First-principles data

[MACE-MPA-0 (machine-learned potential)] BiCaO3 [R-3, rhombohedral]: V/N = 15 Å3/atom
[GGA-PBEsol] Ru5Rh [R32], (10-10) surface, 8.1 Å film: E_vac − E_F = 4.6 eV
[r²SCAN] Zr2Hf3InN4 [Cm, monoclinic]: average distance between Hf and its 3 nearest neighbours = 2.243 Å, average distance between Zr and its 3 nearest neighbours = 2.310 Å
[HSE06] Co3Mn [I4/mmm, tetragonal] (remark: doubtful: it includes the strain energy of another functional's geometry): E_form = 0.1 eV atom⁻¹
[MACE-MPA-0 (machine-learned potential)] Sn2Ge3SiN8 [R3m, rhombohedral], neutral Sn-on-Ge antisite defect, supercell size: 28 atoms, reference: pure elements: formation enthalpy = 0.6 eV
[TASK] TbBa2SbO6 [Fm-3m, cubic]: magnetic moment = 0.6 μB per atom
[N12] (110)-oriented GaRh2Mn surface [Fm-3m, cubic], d_slab = 10.6 Å: E_vac − E_F = 4.3 eV
[r²SCAN] NbTa10, (001) thin film, thickness ≈ 7 Å, indexed as {510} in the underlying cubic cell, Ti substituted for the outermost Ta: E_vac − E_F = 3.5 eV
[r²SCAN] (11-20)-oriented In2PAs surface [P-6m2, hexagonal], d_slab = 9.7 Å: specific surface energy = 0.6 J m-2
[r²SCAN] Pb25Na2Se27 [Immm, orthorhombic], small pair separation: theoretical largest energy gap near the Fermi level = 0.838 eV, theoretical energy gap between occupied and unoccupied states = 0.000 eV
[Stillinger-Weber (force field)] Hg2SSe [I-42d], (110) surface, 10.6 Å film: specific surface energy = 0.6 J m-2
[r²SCAN] Zn2AgPd8 [C2/m, monoclinic]: N(E) within ~0.4 eV of E_F = 0.733 states/eV per atom
[rev-vdW-DF2] Hf3Pt4Si4 [C2/m], Sb substituting for Si (next to 3 Hf and 6 Pt), 1 in 12: N(E) within ~0.4 eV of E_F = 0.340 states/eV per atom
[HSE06] Ba2Au2Al6Si3 [I4mm], neutral Al vacancy (5-fold site), 26-atom cell, from the pure elements (remark: doubtful: it includes the strain energy of another functional's geometry): formation enthalpy = 1.0 eV
[PET-MAD-S 1.6+D3(BJ) (machine-learned potential)] HgCd3S2Se2 [R3m, rhombohedral] (remark: without LO-TO splitting): highest Γ-point phonon frequency = 286 cm⁻¹
[r²SCAN] NaZr2AsTe2 [R-3m], Hf substituting for Zr, 1 in 8: substitution energy E_sub = 0.4 eV
[r²SCAN] Pt12Si3Ge [Cm, monoclinic]: average distance between Si and its 6 nearest neighbours = 2.434 Å, average distance between Ge and its 6 nearest neighbours = 2.497 Å
[HSE06] Zn2Pt7Ca3 [C2/m, monoclinic], Cd on the Zn site, substitution level 1/6: N(E) within ~0.4 eV of E_F = 0.387 states/eV per atom
[r²SCAN] Nb3Ir5 [Amm2]: Debye temperature from elastic constants = 391.4 K
[LDA] CdMgSSe [P3m1, trigonal], neutral interstitial H atom, calculated in a cell of 48 atoms (remark: doubtful: the moment doesn't fit the electron count, so bands are partly filled on this k-mesh): total spin magnetic moment of the cell = 0.582 Bohr magnetons, largest atomic spin magnetic moment = 0.068 Bohr magnetons
[optB88-vdW] Sc4As3S [Cmmm], neutral S vacancy, 32-atom cell: N(E) within ~0.4 eV of E_F = 0.311 states/eV per atom
[PET-OMat-S (machine-learned potential)] NiCo2Fe2 [I4mm, tetragonal] (remark: without LO-TO splitting): highest Γ-point phonon frequency = 284 cm⁻¹
[r²SCAN] (010)-oriented MnInF3 surface [Ama2, orthorhombic], d_slab = 13.5 Å (remark: not the ground state): magnetic moment = 1.0 μB per atom
[r²SCAN] Zn3Cd5S3Se5 [P3m1, trigonal], As on the S site (site 1 of 3), substitution level 1/9: theoretical largest energy gap near the Fermi level = 1.024 eV, theoretical energy gap between occupied and unoccupied states = 0.000 eV